Simulation summary

We ran rev-vdW-DF2 on Mo(CH2CHCH2)4 on the (110) surface of molybdenum precovered with 2.9 CH2CHCH2 species per nm² (1.75 nm² cell) (remark: the layer rearranges into a higher form than its reference, and a lower one may exist; the search may have missed a lower arrangement of the layer) and found that its adsorbate net charge from Bader charge analysis is -1.01 e, its work-function difference between the surface with and without the adsorbate is 0.14 eV and its highest-frequency harmonic mode of the adsorbate is 3129 cm^-1.

When adsorbed Ti(CH3)Cl3 on the silicon-terminated (111) surface of C54-phase TiSi2 already bearing 17.6 hydrogen adatoms per square nanometer (1.36 nm² cell) is calculated with rev-vdW-DF2 (remark: the surface itself rearranges; the layer rearranges into a higher form than its reference, and a lower one may exist; it may split as it lands; the layer has a lower arrangement that the search missed; the search may have missed a lower arrangement of the layer; may include a further rebuilding of the surface), the adsorbate net charge from Bader charge analysis is -0.89 e, the work-function difference between the surface with and without the adsorbate is 0.12 eV and the highest-frequency harmonic mode of the adsorbate is 3033 cm^-1.

When Ir(CH2CHCH2)3 adsorbed on Ir(111) precovered with 5.6 NH per nm² (1.61 nm² cell) is calculated with rev-vdW-DF2 (remark: the layer has a lower arrangement that the search missed; the search may have missed a lower arrangement of the layer), the adsorbate net charge from Bader charge analysis is 0.03 e, the work-function difference between the surface with and without the adsorbate is -0.01 eV and the highest-frequency harmonic mode of the adsorbate is 3108 cm^-1.

When Al(CH3)3 adsorbed on the CH3-precovered (7.8 nm⁻²), Al/Ir-terminated IrAl(110) surface (1.02 nm² cell) is calculated with rev-vdW-DF2 (remark: an adsorbed state may be short-lived), the adsorbate net charge from Bader charge analysis is -0.01 e, the work-function difference between the surface with and without the adsorbate is 0.25 eV and the highest-frequency harmonic mode of the adsorbate is 3002 cm^-1.

When AlEt3 adsorbed on fluorinated bixbyite In2O3(111), with 3.4 bridging F per nm² (coverage 0.56 per nm², intact) is calculated with r²SCAN+rVV10 (remark: at best metastable, as a reacted form is lower in r2SCAN+rVV10), the Q_Bader(adsorbate), net is 0.32 e and the adsorption-induced change in vacuum level, ΔE_vac is -0.13 eV.

We ran r²SCAN+rVV10 on CH4 on β-Si3N4(10-10) with surface coverages of 4.5 NH2/nm² and 4.5 NH/nm² (coverage 0.76 per nm², intact) and found that its Q_Bader(adsorbate), net is -0.01 e and its adsorption-induced change in vacuum level, ΔE_vac is -0.01 eV.

When MeOH adsorbed on hydroxylated monoclinic ZrO2(-111), with 2.3 terminal OH, 2.3 bridging OH and 2.3 H2O per nm² (coverage 0.75 per nm², intact) is calculated with r²SCAN+rVV10, the Q_Bader(adsorbate), net is 0.03 e and the adsorption-induced change in vacuum level, ΔE_vac is -0.42 eV.

When CH* on Si-terminated tetragonal WSi2(112) precovered with 14.5 Si*/nm² (1.24 nm² cell) is calculated with rev-vdW-DF2 (remark: the search may have missed a lower arrangement of the layer), the adsorbate net charge from Bader charge analysis is -1.91 e, the work-function difference between the surface with and without the adsorbate is -0.14 eV and the highest-frequency harmonic mode of the adsorbate is 2910 cm^-1.

When hydroxylated α-Al2O3(0001) with 5.1 terminal OH and 5.1 bridging OH per nm², with O3 adsorbed (coverage 0.73 per nm², intact) is calculated with r²SCAN+rVV10 (remark: a bond of the surface opens), the Q_Bader(adsorbate), net is -0.30 e and the adsorption-induced change in vacuum level, ΔE_vac is -0.63 eV.

We ran rev-vdW-DF2 on NH3 adsorbed on Ru(10-15) precovered with 0.6 cymene per nm² (1.69 nm² cell, cymene: p-cymene) (remark: the search may have missed a lower arrangement of the layer) and found that its adsorbate net charge from Bader charge analysis is 0.12 e, its work-function difference between the surface with and without the adsorbate is -0.30 eV and its highest-frequency harmonic mode of the adsorbate is 3430 cm^-1.

We ran rev-vdW-DF2 on HCl adsorbed on Si-terminated NiSi2(111) precovered with 8.7 Cl per nm² (1.15 nm² cell) (remark: the surface itself rearranges) and found that its adsorbate net charge from Bader charge analysis is -0.01 e, its work-function difference between the surface with and without the adsorbate is 0.32 eV and its highest-frequency harmonic mode of the adsorbate is 2793 cm^-1.

When H* on Si-terminated TaSi2(10-12) with Br preadsorbed at a coverage of 7.9 nm⁻² (1.53 nm² cell) is calculated with rev-vdW-DF2 (remark: the surface itself rearranges; the layer has a lower arrangement that the search missed; may include a further rebuilding of the surface), the adsorbate net charge from Bader charge analysis is -0.51 e, the work-function difference between the surface with and without the adsorbate is -0.06 eV and the highest-frequency harmonic mode of the adsorbate is 1422 cm^-1.